| crystal | space group | system | theory | remark | result |
|---|---|---|---|---|---|
| non-crystalline In–Ga–Zn oxide with [In]:[Ga]:[Zn] = 3:1:2 | - | O atom (neighbours Ga at 1.83 Å (which has 4 O), Zn at 1.98 Å (4 O), In at 2.16 Å (5 O), In at 2.57 Å (5 O); 3.87 Å from the defect) at an O vacancy (charge +2; the missing O was bonded to 3 In and 1 Zn; nearest metals Zn at 1.9 Å, In at 2.3 Å, In at 2.4 Å, In at 2.6 Å and In at 3.4 Å), 1 eV smearing, energy calibration from the experimental ZnO peak position | r2SCAN with half a core hole | such values missed their lab check; a learned potential made the glass; includes a lasting rearrangement of the glass | O K-edge XANES onset energy at σ = 0.25 Mb 531.79 eV; O K-edge absorption centroid position in the 528–548 eV window 538.75 eV; location of the 1st of 4 maxima in the O K-edge absorption cross-section 535.4 eV; energy of the 2nd of 4 maxima in the oxygen K-edge X-ray absorption spectrum 537.8 eV; O K-edge absorption peak energy (3rd of 4 peaks) 541.2 eV; photon energy of the 4th of 4 absorption maxima at the oxygen K edge 547.2 eV |
| CH occupying one tellurium site in suspended monolayer GaTe | - | - | dielectric-dependent range-separated hybrid r2SCAN | a charge is only barely stable | charge state with the lowest formation energy at midgap EF -1 e; largest stable q (signed) 1 e; lowest thermodynamically stable charge state -1 e |
| amorphous SiO2 with 4.1 OH/nm² | - | reaction OH* + BuSH → SBu* + H2O (BuSH = butanethiol), 1.45 nm² periodic slab model | ωB97M-V//r2SCAN+rVV10 | r2SCAN+rVV10 missed its lab check on barriers; one patch of a glass that a learned potential made; the slab has a lower form | surface reaction barrier starting from the adsorbed state 1.73 eV; saddle-point energy relative to the isolated reactants 0.79 eV |
| clean NiAl(110) | - | surface Ni atom (bonded to 6 Al and 3 Ni, and to S of the adsorbate; 0.1 Å below the adsorbate-free surface's top heavy atom; one of 2 alike) beside adsorbed atomic S, at a coverage of 1.08/nm² | r2SCAN+rVV10 | - | shortest Ni–Al bond length 2.35 Å; longest Ni–Al bond length 2.59 Å; smallest bond length d(Ni–Ni) 2.71 Å; upper end of the Ni–Ni bond-length range 2.81 Å; length of the Ni-S bond to the adsorbed species 2.25 Å |
| gaseous Zn(OSiMe3) | - | name: (trimethylsiloxo)zinc | binary-encounter-Bethe (BEB) theory on Hartree-Fock orbitals with an ωB97M-V threshold | not checked against measurements | Maxwellian electron-impact ionization rate coefficient at Te = 2 eV 3.9e-16 m³/s; Maxwellian electron-impact ionization rate coefficient at Te = 3 eV 3.1e-15 m³/s; Maxwellian electron-impact ionization rate coefficient at Te = 5 eV 2e-14 m³/s; Maxwellian electron-impact ionization rate coefficient at Te = 10 eV 1.1e-13 m³/s |
| the gas-phase dissociative electron attachment e⁻ + CH2(SiH3)2 → SiH3CHSiH3 + H⁻ | - | parent molecule: 1,3-disilapropane | PBE0-D3(BJ)//ωB97X-D3(BJ) | not checked against measurements | thermochemical threshold Eth(0 K) 3.48 eV |
| tetragonal (P42/nmc) Hf0.5Zr0.5O2 doped with Sn on 6.25% of the cation sites, plus uncompensated vacancies on 3.12% of the O sites | - | zero external stress, random alloy modelled by one Hf15Zr15Sn2O62 SQS | LDA | not checked against measurements | mean optical dielectric constant 5.57 |
| SiH2Br2* dissociation to SiHBr2* + H* at the (321) surface of molybdenum | - | - | rev-vdW-DF2 | this method missed its lab check; the path may rise further; it probably has a faster way to split; only an estimate, as no saddle converged; a reactant or product has no intact minimum | transition-state energy relative to the adsorbed reactant 0.29 eV; ETS relative to the gas-phase reactant -0.73 eV |
| a Si dangling bond (backed by two Si and one O) with added F near the interface of SiO2 on Si(001) | - | 1.3 Å into the Si from interface 1 | HSE06 | one site in one model; the site was built around H, so may be tight; a lower structure may be missing; not checked against measurements | binding energy ΔEb at EF − EV(Si) = 0 (reference: F interstitial 7.0 Å into the Si, positive for a bound state) 2.75 eV; Eb (relative to F_i at 7.0 Å depth in Si, EF = EV + Eg/2 of Si, positive if bound) 3.59 eV; binding energy with respect to the fluorine interstitial 7.0 Å deep in the silicon (positive when bound) for a Fermi level at the silicon conduction band edge 3.58 eV |
| clean TiN(100) | - | reaction [CH3S]* + Ru(EtCp)2 → EtCp* + [CH3S]Ru(EtCp) (Ru(EtCp)2 = bis(ethylcyclopentadienyl)ruthenium) at a full inhibitor layer of methanethiol (bound by MeSH → CH3S* + ½ H2; 6.2 per nm²), less one molecule per cell,, surface cell area 1.78 nm², p = 10 Pa | transition-state theory on rev-vdW-DF2//r2SCAN+rVV10 | not checked against measurements; no saddle was found; the products lie above the transition state; with estimated vibrations | log10(net TOF / s⁻¹) at 150 °C, without competing reactions -43.1; log10(net TOF / s⁻¹) at 250 °C, without competing reactions -34.2; log10(net TOF / s⁻¹) at 350 °C, without competing reactions -28.3 |
| t-phase ZrO2 (space group P42/nmc) with 6.25 cation% Ti | - | Zr30Ti2O64 SQS supercell, one configuration, matched to the polar phase's (111) plane at 0% biaxial strain, own lowest-energy orientation | r2SCAN+rVV10 | - | density 5.950 g cm⁻³; effective polar phonon frequency ω_eff 208 cm^-1 |
| 6-atom gold nucleus on the clean MgO(100) surface | - | lowest-energy isomer identified, without surface reaction | rev-vdW-DF2 | the same calculation in r2SCAN+rVV10 missed its lab check; a larger cell may hold a lower, longer shape | energy per atom to break the cluster up completely into isolated adatoms on the surface 1.25 eV; E_form per atom (vs. bulk metal) 1.04 eV; average energy per atom needed to remove all atoms of the cluster from the surface to vacuum as free atoms 2.33 eV; fragmentation energy into adsorbed clusters of 4 and 2 atoms 1.14 eV; fragmentation energy into adsorbed clusters of 3 and 3 atoms 2.46 eV |
| a-InGaZnO4 at a low density of 5.53 g/cm³ | - | O atom (bonded to 1 In, 1 Ga and 1 Zn at 1.84 to 2.16 Å), defect-free, melt-quenched sample 1 | LAK on r2SCAN geometries | such values missed their lab check; a learned potential made the glass | ¹⁷O quadrupolar coupling constant C_Q 4.25 MHz |
| monoclinic HfO2 | - | niobium at the hafnium position | DD-RSH-CAM | this method missed its lab check | upper limit of the stable charge-state range 1 e |
| gas-phase reaction SbH2Et → SbH2 + Et | - | - | a collision-limit estimate on PBE0-D3(BJ) | not checked against measurements | upper limit of log10 k∞ (k∞ in s⁻¹) at 200 °C -5.1; upper limit of log10 k∞ (k∞ in s⁻¹) at 300 °C -1.0; upper limit of log10 k∞ (k∞ in s⁻¹) at 400 °C 2.0 |
| Y-doped wurtzite Al0.83Sc0.17N with Y on 16.7% of cation sites | - | zero external stress, random alloy modelled by one Al32Sc8Y8N48 SQS | r2SCAN+rVV10 | - | c-axis longitudinal speed of sound under open-circuit conditions 8.45 km s⁻¹ |
| vacancy of Se beside a vacancy of Se across the layer in free-standing monolayer 2H-WSe2 | - | - | r2SCAN+rVV10 | - | charge state with the lowest formation energy at midgap EF 0.00 e |
| aqueous etch step in which HF2⁻ breaks the Si-O bond of the Si(CH3)3-OSi(OH)3 cluster (a model for a silylated oxide or low-k layer) | - | 3 extra explicit H2O, [etchant] = 1 M, associative pathway | LC-ωPBE-D3(BJ)/SMD//B3LYP-D4 | this method missed its lab check | G(reactant complex) − G(separated reactants) at 25 °C 12.1 kJ mol⁻¹; Gibbs free energy change for forming the intermediate adduct from the separated reactants at 25 °C 94.3 kJ mol⁻¹; ΔG of the product complex vs. separated reactants (25 °C) 23.5 kJ mol⁻¹ |
| Ru(0001)/OsSi(110) junction between hcp Ru and CsCl-type OsSi | - | bottom-to-top order, commensurate at 15:8 surface unit cells, ≤1.2% strain, close-packed directions aligned | r²SCAN | an idealized interface | Bader charge transfer per unit area, bottom Ru (positive when this Ru donates electrons) -0.8 e/nm²; net Bader charge per area of the upper OsSi 0.8 e/nm² |
| gas-phase dissociative electron attachment e⁻ + AlCl(NMe2)2 → AlCl(NMe2) + NMe2⁻ | - | - | PBE0-D3(BJ)//ωB97X-D3(BJ) | not checked against measurements | thermochemical threshold Eth(0 K) 3.27 eV |
| the reaction CH2OH* → CH2* + OH* on N-terminated ε-TaN(10-11) | - | - | rev-vdW-DF2 | - | length of the breaking C-O bond in the transition state 1.94 Å; ν_imag of the transition state (magnitude, slab frozen) 458 cm^-1; net Bader charge of the adsorbate at the transition state -0.72 e; zero-point vibrational energy correction to the forward reaction barrier -0.09 eV |
| wurtzite Al0.75Sc0.25N with La on 4.17% of the cation sites | - | stress-free, one quasi-random Al34Sc12La2N48 cell | r2SCAN+rVV10 | - | c-axis longitudinal speed of sound under open-circuit conditions 8.97 km s⁻¹ |
| fourth transition state in the aqueous cleavage of the Si-N bond of Si(OSiH3)2(NH2)-NHSiH3 (a cluster model of silicon oxynitride) by acid hydrolysis with H3O⁺ | - | 3 further explicit waters, etchant at 1 mol/L, associative path; at this point: Si-N breaks | B3LYP-D4/C-PCM | - | Si(central)–N(leaving) bond length 2.560 Å; unsigned wavenumber of the imaginary mode 122 cm^-1 |
| ZrB2 | P6/mmm | AlB2-type crystal, [11-2-3] shear loading on (11-22), cell otherwise free to relax | r²SCAN | past the first instability in r2SCAN | ρv² of the slowest elastic wave under 21% shear strain -113.5 GPa; ρv² of the slowest elastic wave under 31.5% shear strain -3284.4 GPa |
| Si | Fd-3m | (111) cleavage with Ge replacing Si atoms at the fracture plane, Ge areal density 1.95 nm⁻², i.e. 1 per 4 in-plane primitive cells, uncharged cell, interlayer spacing 2.36 Å at the cut | r²SCAN | - | traction at a rigid opening displacement of 2.2 Å 2.60 GPa |
| fluorinated wurtzite ZnO(0001), with 5.6 bridging F per nm², after replacing 2.8 O per nm² by 2 F each | - | 1.08 nm² cell | HSE06//r2SCAN+rVV10 | a rebuilt layer, which a real surface needn't reach; the polar slab has an unscreened field | vacuum potential energy step change from the unmodified surface, relative to the deep-slab potential 0.61 eV |
| dissociative ionization of gas-phase VO2Cl by electron impact to give VOCl⁺ + O + 2e⁻ | - | - | CCSD(T)//ωB97X-D3(BJ) | not checked against measurements; some of this molecule's thresholds have a large triples correction | thermochemical threshold Eth(0 K) 14.47 eV |
| gas-phase ion-pair formation e⁻ + NiCl2(OMe2) → NiCl2⁻ + Me2O⁺ + e⁻ | - | - | PBE0-D3(BJ)//ωB97X-D3(BJ) | not checked against measurements | thermochemical threshold Eth(0 K) 7.61 eV |
| additional H atom in a-TaN | - | most favorable site in a single supercell, 1.90, 1.94 and 1.98 Å from nearby Ta atoms, zero-point energy not included | PBEsol on rescaled r2SCAN geometries | not checked against measurements; a learned potential made the glass | ΔE_sol per atom from H2(g) at the lowest-energy site -0.43 eV |
| intermediate in the aqueous cleavage of the Si-Cl bond of Si(OSiH3)2(OH)-Cl (a cluster model of SiO2 with leftover Cl) by acid hydrolysis with H3O⁺ | - | 3 further explicit waters, etchant at 1 mol/L, associative path; at this point: adduct | ωB97M-V/SMD//B3LYP-D4 | - | Wiberg bond index (WBI) for the Si-Cl bond to the departing group 0.56; net atomic charge of the silicon centre from intrinsic atomic orbitals 1.79 e; intrinsic atomic orbital (IAO) charge of the departing chlorine -0.52 e |
| Si0.5Ge0.5(100)-(2×1):H surface (one H per dimer atom) | - | reaction Si-H* + AlMe2(OiPr) → Si-AlMe(OiPr)* + CH4 (ligand exchange on a hydrogen-ended surface), 1.22 nm² simulation cell | transition-state theory on r2SCAN+rVV10 | not checked against measurements; one random arrangement of the alloy | log10 of the rate coefficient in s⁻¹ for crossing the barrier out of the adsorbed state at 100 °C -2.1; log10 of the rate coefficient in s⁻¹ for crossing the barrier out of the adsorbed state at 200 °C 1.0; log10 of the rate coefficient in s⁻¹ for crossing the barrier out of the adsorbed state at 300 °C 3.0; log10 of the rate coefficient in s⁻¹ for crossing the barrier out of the adsorbed state at 400 °C 4.4 |
| WI3* dissociation to WI2* + I* at the (110) surface of tungsten | - | - | rev-vdW-DF2 | this method puts whole depositions too far uphill; a bond is so stretched that an adsorbate may be little more than its pieces | surface reaction energy ΔE, each adsorbate in its own cell -0.42 eV |